Computed values

monoclinic MnPtSi2 [#4], without spin polarization by vdW-DF-cx -> density of states within about 0.2 eV of the Fermi level 0.859 states/eV per atom
orthorhombic Al4GaSiY2 [#38], -1.5% isotropic strain within the (001) plane by PBEsol -> volume 18.4 Å³ per atom
rhombohedral manganese(III) sulfide [#167] by HSE12 -> magnetic moment 0.00 μB per atom
monoclinic CuNi4Sn [#12] by SevenNet-0 (machine-learned potential) -> lowest optical phonon at the zone centre (negative if imaginary) 105.6 cm⁻¹